First-principles data

With r²SCAN, we obtain for AmHf(BO3)2 (R-3c) an electron mass (in the ab plane) of 0.61 m_e and an electron mass (along c) of 0.51 m_e.
Calculations on Cu(SO₄)₂ (C2/m, #12) with r2SCAN+rVV10 yield an electron mass (at 25° from [10−1]) of 9.9 m_e.
Calculations on Ca(SCN)2·4H2O (P3221) with r2SCAN+rVV10 yield an electron mass (in the ab plane) of 0.99 m_e and an electron mass (along c) of 0.61 m_e.
Calculations on RbEuMo₂O₈ (P4/nnc, #126) with r²SCAN yield an electron mass (in the ab plane) of 5.8 m_e and an electron mass (along c) of 4.2 m_e.
Calculations on TlCaI3 (Cmcm) with r2SCAN+rVV10 yield an electron mass (along a) of 0.36 m_e, an electron mass (along b) of 0.65 m_e and an electron mass (along c) of 0.89 m_e.
With r2SCAN+rVV10, we obtain for C₁₂H₁₂BN₈Tl (P1̄, #2) an electron mass (at 20° from the normal to the ab plane) of 3.1 m_e, an electron mass (at 21° from a) of 5.6 m_e and an electron mass (at 7° from the normal to the ac plane) of 8.7 m_e.
Calculations on barium trisulfide (BaS₃) (P4̄2₁m, #113) with r2SCAN+rVV10 yield an electron mass (in the ab plane) of 0.58 m_e and an electron mass (along c) of 2.6 m_e.
Calculations on Np₂H₂BrCl₃ (Pm, #6) with r2SCAN+rVV10 yield an electron mass (along b) of 4.3 m_e and an electron mass (along a) of 31 m_e.
With r2SCAN+U+rVV10, we obtain for K₂GaTiCl₆ (P1̄, #2) an electron mass (at 6° from [01−1]) of 5.2 m_e and an electron mass (at 7° from [011]) of 14 m_e.
Calculations on Ac₃O₄Br (Cmcm, #63) with r²SCAN yield an electron mass (along a) of 0.34 m_e, an electron mass (along c) of 0.36 m_e and an electron mass (along b) of 0.44 m_e.
Calculations on Mn5VO12 (C2/m) with r2SCAN+U+rVV10 yield an electron mass (at 3° from a) of 1.9 m_e, an electron mass (along b) of 2.2 m_e and an electron mass (at 3° from the normal to the ab plane) of 24 m_e.
Calculations on Gd₆TcO₁₂ (R3̄, #148) with r²SCAN yield an electron mass (in the ab plane) of 7.3 m_e and an electron mass (along c) of 4.5 m_e.
With r2SCAN+rVV10, we obtain for Rb₂SrCl₄ (Pbam, #55) an electron mass (along c) of 0.46 m_e, an electron mass (along a) of 0.51 m_e and an electron mass (along b) of 0.54 m_e.
Calculations on Mn₃PtO₈ (R3̄m, #166) with r2SCAN+U+rVV10 yield an electron mass (in the ab plane) of 1.5 m_e and an electron mass (along c) of 1.4 m_e.
With r2SCAN+rVV10, we obtain for TaP₄S₄Cl₅ (P1̄, #2) an electron mass (at 16° from a) of 17 m_e, an electron mass (at 20° from the normal to the ac plane) of 28 m_e and an electron mass (at 20° from c) of 38 m_e.
With r2SCAN+rVV10, we obtain for Ba₃B₂S₆ (C2/c, #15) an electron mass (at 10° from [101]) of 0.68 m_e, an electron mass (along b) of 1.2 m_e and an electron mass (at 12° from [10−1]) of 1.3 m_e.
With r²SCAN, we obtain for La6ZnGe2S14 (P3) an electron mass (in the ab plane) of 1.4 m_e and an electron mass (along c) of 0.72 m_e.
With r2SCAN+rVV10, we obtain for C7H10AgClN2O4 (P-1) an electron mass (at 9° from c) of 4.8 m_e, an electron mass (at 17° from a) of 11 m_e and an electron mass (at 19° from the normal to the ac plane) of 22 m_e.
With r²SCAN, we obtain for Na₃Ca₂RuO₆ (C2/m, #12) an electron mass (at 4° from a) of 7.2 m_e, an electron mass (along b) of 17 m_e and an electron mass (at 4° from the normal to the ab plane) of 30 m_e.
With r2SCAN+rVV10, we obtain for W(BO₃)₂ (C2/m, #12) an electron mass (along b) of 0.61 m_e, an electron mass (along a) of 0.64 m_e and an electron mass (normal to the ab plane) of 3.3 m_e.
With r²SCAN, we obtain for RbTlHg₂F₈ (P2/m, #10) an electron mass (at 23° from the normal to the bc plane) of 0.54 m_e, an electron mass (along b) of 0.80 m_e and an electron mass (at 10° from [10−1]) of 0.83 m_e.
With r2SCAN+U, we obtain for Sr₂Co(OH)₆ (P2₁/c, #14) an electron mass (along b) of 27 m_e.
With r2SCAN+rVV10, we obtain for C₁₁H₇NO₆ (P1̄, #2) an electron mass (at 14° from b) of 2.5 m_e, an electron mass (at 17° from c) of 20 m_e and an electron mass (at 17° from the normal to the bc plane) of 25 m_e.
Calculations on LaYO2Te (I4mm) with r²SCAN yield an electron mass (in the ab plane) of 2.4 m_e.